HSE gives Au2SiS3 [Cc] an average electron effective mass of 0.44 m0.
r²SCAN predicts that the lithium tin bromide LiSnBr3 [P21/m] (shear strain of +3.38% between the [100] and [010] directions) has a calculated min. direct gap of 3.064 eV.
r²SCAN predicts that Li2SrSnTe4 [I-42m] has a mean atomic volume of 32.4 Å3/atom.
r²SCAN predicts that luzonite-type InGa3N4 has a highest zone-center phonon frequency of the computed cell of 668.2 cm^-1 and a mixing enthalpy with respect to F-43m GaN and F-43m InN of 45.60 meV per atom.
GGA-PBEsol gives NaBeAs [P-6m2] (remark: doubtful) an ε(0) of 12.1.
GGA-PBEsol predicts that the Al-Sn-Cu compound AlSn3Cu2 [Fmm2] (uniaxial [010] strain of -3.6%, laterally clamped) has a near-Fermi-level density of states (DOS, window half-width ≈ 0.2 eV) of 0.347 states/eV per atom, an E_strain of 11.02 meV per atom and a uniaxial tensile stress (negative in compression) of -5.527 GPa.
GGA-PBEsol predicts that the Fe-Cu-Al compound Fe2CuAl3 [P4/mmm] (ε_[110] = +1.5%, uniaxial) has a net magnetization of 0.06 μB/atom.
r2SCAN+D3(BJ) gives Hf2Zr2S3Se5 [P3m1] (-1.5% biaxial strain in the (0001) plane) a strain perpendicular to the (0001) plane of 0.653 %.
HISS gives the Sc-Rh-Pt compound ScRhPt2 [P4/mmm] a mean atomic volume of 15.1 Å3/atom.
r²SCAN gives NaICl2 [C2/c] a lowest q = 0 optical phonon frequency ν_opt (minus sign if imaginary) of 29.11 cm^-1.
r2SCAN+D4 predicts that the rubidium potassium copper oxide RbK3Cu4O4 [Imm2] has a formation energy per atom of -1.04 eV per atom.
GGA-PBEsol predicts that the Sc-Ti-Ru-Al compound Sc3Ti3Ru2Al4 [I4/mmm] (remark: without LO-TO splitting) has a maximum zone-center phonon frequency (no LO-TO splitting) of 358 cm^-1.
vdW-DF2 predicts that the Zr-Ti-Ir compound ZrTiIr [Imma] has a near-Fermi-level density of states (DOS, window half-width ≈ 0.2 eV) of 0.818 states/eV per atom.
GGA-PBEsol gives RbLiTl2BrCl3 [Pm] a one-third of the trace of the high-frequency dielectric tensor of 3.395 and a n∞ (orientational average) of 1.843.
PBE0-1/3 predicts that Al6As5Sb [P3m1] (biaxially strained by +3% in the (0001) plane) has a calculated bandgap energy of 2.56 eV.
GGA-PBEsol gives B1 chromium monocarbide (biaxially strained by -1.6% in the (110) plane) a near-Fermi-level density of states (DOS, window half-width ≈ 0.2 eV) of 1.042 states/eV per atom, a mean Fermi speed of 2.939 10⁵ m/s, a spin polarization near EF of 30.62 %, a largest atomic spin magnetic moment of 0.519 μB, an E_strain of 6.760 meV per atom and a direction-averaged in-plane stress σip (positive for tension) of -8.272 GPa.